Computed values

formula; symmetry; theory; compression modulus [GPa]; experimental value
W2Al5; P4/mbm; r2SCAN; 154; -
Bi3BS6; Cmc21; r2SCAN; 54; -
MoCrCo2; P4/mmm; r2SCAN; 174; -
Sc2Ni3Rh; R-3m; r2SCAN; 164; -
Bi8Te3; R-3m; r2SCAN+rVV10; 35; -
C6H8O4Zn; P2/c; r2SCAN+rVV10; 22; -
NiRh6Cu; C2/m; r2SCAN; 254; -
Ti3Cu2Au2; I4/mmm; r2SCAN; 157; -
MgRuSi; Pnma; r2SCAN; 145; -
Co2Ni8Zn; C2/m; r2SCAN; 208; -
HfTi2Zn3; P4/mmm; r2SCAN; 119; -
MnNi5Zn4; P4/mmm; r2SCAN; 166; -
YGa6Al; P4/mmm; r2SCAN; 68; -
ZrFe2CP; Cmcm; r2SCAN; 169; -
ZrNbAlC; P63mc; r2SCAN; 158; -
BaRu2O8; C2/m; r2SCAN; 31; -
Ba5TaN4F2; Amm2; r2SCAN; 60; -
Mg2CoTa2O8; C2/c; r2SCAN+U; 156; -
Sc4CO2N; I4/mmm; r2SCAN; 194; -
BeTe; P42/mnm; r2SCAN; 54; BeTe (F-43m): bulk modulus = 66.8 GPa
Ba2ZrNbO6; Fm-3m; r2SCAN; 174; -
monoclinic NaSbS2; C2/c; r2SCAN; 26; -
CoRuSn4; I422; r2SCAN; 113; -
ordered YSn0.5Si0.5; P21/m; r2SCAN; 79; -